Computed values

| Crystal | Case | Theory | Remark | Energy relative to the polar o-phase (Pca2_1) [meV per formula unit] |
|---|---|---|---|---|
| HfO2:Ba,Nb (6.25 and 12.5 cat%, respectively) in the monoclinic P21/c phase | stress-free, one quasi-random Hf26Nb4Ba2O64 cell | DFT-r2SCAN | not checked against measurements | -69.1 |
| Y,H-codoped monoclinic HfO2 (P21/c) with Y on 3.12% of cation sites and H on 1.56% of anion sites | stress-free, one quasi-random Hf31YO63H cell | HSE06 on r2SCAN+rVV10 geometries | not checked against measurements | -66.4 |